We ran r2SCAN+rVV10//rev-vdW-DF2 on the surface reaction AlH(CH₃)₂Cl_ads → AlH(CH₃)Cl_ads + CH₃_ads on RuAl(100), Al termination (remark: the same calculation in rev-vdW-DF2 missed its lab check; a lower path, on which other bonds change too, may exist) and found that its activation energy from the adsorbed reactant is 1.61 eV.
We ran rev-vdW-DF2 on the reaction CH3N(C)CHCN(CH2)CH3* → CH3N(C)CHCN(CH)CH3* + H* on Co(0001) (remark: this method missed its lab check) and found that its activation energy from the adsorbed reactant is 0.44 eV.
We ran r2SCAN+rVV10//rev-vdW-DF2 on H loss from cyclo[CH₂CH₂CH₂CH₂CH₂]* to the surface, giving cyclo[CH₂CH₂CH₂CH₂CH]* + H*, on Rh(111) (remark: the same calculation in rev-vdW-DF2 missed its lab check; the slab's lower magnetic state isn't used) and found that its activation energy from the adsorbed reactant is 0.58 eV and its transition-state level on the energy profile, with the gas-phase reactant as zero is -0.23 eV.
When the reaction TiCl4* → TiCl3* + Cl* on Si/Ti-terminated C54-TiSi2(131) (axes a < b < c) is calculated with r2SCAN+rVV10//rev-vdW-DF2 (remark: the same calculation in rev-vdW-DF2 missed its lab check; the saddle has no imaginary mode on a rigid slab; it probably has a faster way to split), the activation energy from the adsorbed reactant is 0.19 eV and the transition-state level on the energy profile, with the gas-phase reactant as zero is -3.31 eV.
When CoH(PF₂)(PF₃)₂* → Co(PF₂)(PF₃)₂* + H* on Al/Co-terminated CoAl(110) is calculated with RPBE//rev-vdW-DF2 (remark: the program warned about an electronic state), the activation energy from the adsorbed reactant is 0.10 eV.
When SiI₃N(CH₃)₂(a) → N(CH₃)₂(a) + SiI₃(a) at the Si-terminated MoSi₂(112) surface, tetragonal polymorph is calculated with rev-vdW-DF2 (remark: this method missed its lab check; only an estimate, as no saddle converged; further bonds break past the saddle), the activation energy from the adsorbed reactant is 0.59 eV and the transition-state level on the energy profile, with the gas-phase reactant as zero is -0.59 eV.
We ran RPBE//rev-vdW-DF2 on H loss from cyclo[C(CHCH)CHCHCHCHCH]* to the surface, giving cyclo[C(CCH)CHCHCHCHCH]* + H*, on Mo(110) and found that its activation energy from the adsorbed reactant is 0.51 eV.
We ran rev-vdW-DF2 on the dissociation of adsorbed BC into adsorbed B and C on the (0001) surface of ruthenium (remark: this method missed its lab check) and found that its activation energy from the adsorbed reactant is 0.91 eV.
When Mo(NH)Br₂* → MoBr₂* + NH* on the Mo/N-terminated β-Mo₂N(001) surface is calculated with rev-vdW-DF2 (remark: this method missed its lab check; the saddle has no imaginary mode on a rigid slab), the activation energy from the adsorbed reactant is 0.73 eV.
We ran rev-vdW-DF2 on the reaction SiH3OCH3* → CH3O* + SiH3* on Si-terminated NbSi2(10-12) (remark: this method missed its lab check; the barrier may be too low, as DFT didn't follow the whole path) and found that its activation energy from the adsorbed reactant is 0.26 eV and its transition-state level on the energy profile, with the gas-phase reactant as zero is -0.92 eV.
When the surface reaction Ta(CH₃)₃Cl₂* → Ta(CH₃)₂Cl₂* + CH₃* on the N termination of ε-phase TaN(101̄1) is calculated with optB88-vdW//rev-vdW-DF2 (remark: the same calculation in rev-vdW-DF2 missed its lab check; it probably has a faster way to split; further bonds break past the saddle), the activation energy from the adsorbed reactant is 0.02 eV and the transition-state level on the energy profile, with the gas-phase reactant as zero is -3.49 eV.
We ran rev-vdW-DF2 on the reaction Ni(EtCp)* → Ni(cyclo[C(CHCH3)CHCHCHCH])* + H* on Ni-terminated δ-Ni2Si(100) (axes b < a < c) (remark: this method missed its lab check; the barrier may be too low, as DFT didn't follow the whole path) and found that its activation energy from the adsorbed reactant is 0.24 eV.